aqueous-phase [Pd(NH3)(H2O)3]2+, square planar, S = 0 / B3LYP-D4/C-PCM with no outer waters / largest harmonic vibrational wave number ν̃ 3777 cm^-1